Calculated properties

Formula & Theory & Remark & Result \\
\hline
single K atom on freestanding pristine monolayer 1T-SnS$_{2}$ & RPBE on r2SCAN+rVV10 geometries & the same calculation in r2SCAN+rVV10 missed its lab check; may not be converged & saddle-point energy for permeation relative to the free atom 1.87 eV \\
single Pd adatom on suspended graphene with a Stone–Wales (55-77) defect & rev-vdW-DF2 on r2SCAN+rVV10 geometries & the same calculation in r2SCAN+rVV10 missed its lab check; the highest hop lies on one face, not in the crossing & saddle-point energy for permeation relative to the free atom 2.93 eV; energy of the penetration transition state referenced to the adatom on the pristine sheet 4.23 eV \\
one Zr atom on free-standing pristine monolayer 1H-MoSe2 & HSE06+rVV10 on r2SCAN+rVV10 geometries & the same calculation in r2SCAN+rVV10 missed its lab check & saddle-point energy for permeation relative to the free atom -2.59 eV \\
one W atom on a free-standing trigonal-prismatic (1H) MoSe$_{2}$ monolayer with two adjacent Se top-bottom pairs missing & r2SCAN+rVV10 & this method missed its lab check & saddle-point energy for permeation relative to the free atom -5.60 eV; energy change on moving one W atom from the bulk to the transition state for crossing the sheet 2.75 eV; energy of the penetration transition state referenced to the adatom on the pristine sheet -4.02 eV \\
one Sn atom on a free-standing trigonal-prismatic (1H) WS$_{2}$ monolayer with two adjacent S top-bottom pairs missing & rev-vdW-DF2 on r2SCAN+rVV10 geometries & the same calculation in r2SCAN+rVV10 missed its lab check & saddle-point energy for permeation relative to the free atom 0.22 eV; energy of the penetration transition state referenced to the adatom on the pristine sheet 1.25 eV \\
single Ta atom on freestanding pristine monolayer 1T-TiS$_{2}$ & HSE06+rVV10 on r2SCAN+rVV10 geometries & the same calculation in r2SCAN+rVV10 missed its lab check & saddle-point energy for permeation relative to the free atom -5.66 eV \\
single W atom on freestanding monolayer 1H-WSe$_{2}$ with an O_Se substitutional defect in the upper face & r2SCAN+rVV10 & this method missed its lab check; the top is a crossing of two electronic states & saddle-point energy for permeation relative to the free atom -0.85 eV; energy change on moving one W atom from the bulk to the transition state for crossing the sheet 7.51 eV; energy of the penetration transition state referenced to the adatom on the pristine sheet 0.33 eV \\
isolated Ta atom on substrate-free 1T-SnS$_{2}$ single layer with a cross-layer S vacancy pair on nearest-neighbour top and bottom sites & HSE06+rVV10 on r2SCAN+rVV10 geometries & the same calculation in r2SCAN+rVV10 missed its lab check & saddle-point energy for permeation relative to the free atom -6.41 eV; energy of the penetration transition state referenced to the adatom on the pristine sheet 0.58 eV \\
one Sc atom on free-standing pristine monolayer 1H-MoSe2 & RPBE on r2SCAN+rVV10 geometries & the same calculation in r2SCAN+rVV10 missed its lab check & saddle-point energy for permeation relative to the free atom -0.03 eV \\
one Li atom on free-standing pristine monolayer 1T-ZrS2 & rev-vdW-DF2 on r2SCAN+rVV10 geometries & the same calculation in r2SCAN+rVV10 missed its lab check; may not be converged & saddle-point energy for permeation relative to the free atom 0.35 eV \\
single Ag atom on freestanding pristine monolayer 1T-ZrS$_{2}$ & RPBE on r2SCAN+rVV10 geometries & the same calculation in r2SCAN+rVV10 missed its lab check; may not be converged & saddle-point energy for permeation relative to the free atom 1.93 eV \\
single Li atom on suspended 1H-MoS$_{2}$ monolayer with a nearest opposite-face pair of S vacancies at 2% biaxial tension & RPBE on r2SCAN+rVV10 geometries & the same calculation in r2SCAN+rVV10 missed its lab check; the path crosses beside the opening & saddle-point energy for permeation relative to the free atom 1.78 eV; energy of the penetration transition state referenced to the adatom on the pristine sheet 3.50 eV \\
single Ru atom on unsupported 1H-phase WSe$_{2}$ monolayer with one W atom removed & r2SCAN+rVV10 & this method missed its lab check; the saddle is unconfirmed & saddle-point energy for permeation relative to the free atom -4.44 eV; energy change on moving one Ru atom from the bulk to the transition state for crossing the sheet 2.23 eV; energy of the penetration transition state referenced to the adatom on the pristine sheet -2.27 eV \\
Pt adatom on a free-standing GaS monolayer containing a single top-layer S vacancy & r2SCAN+rVV10 & this method missed its lab check; the path crosses beside the opening & saddle-point energy for permeation relative to the free atom -2.95 eV; energy change on moving one Pt atom from the bulk to the transition state for crossing the sheet 3.16 eV; energy of the penetration transition state referenced to the adatom on the pristine sheet 0.66 eV \\
one Na atom on a free-standing octahedral (1T) HfS$_{2}$ monolayer missing one S atom from its upper face & RPBE on r2SCAN+rVV10 geometries & the same calculation in r2SCAN+rVV10 missed its lab check & saddle-point energy for permeation relative to the free atom 1.54 eV; energy of the penetration transition state referenced to the adatom on the pristine sheet 3.57 eV \\
one K atom on a free-standing octahedral (1T) HfS$_{2}$ monolayer missing one S atom from its upper face & r2SCAN+rVV10 & this method missed its lab check & saddle-point energy for permeation relative to the free atom 2.07 eV; energy change on moving one K atom from the bulk to the transition state for crossing the sheet 2.99 eV; energy of the penetration transition state referenced to the adatom on the pristine sheet 4.87 eV \\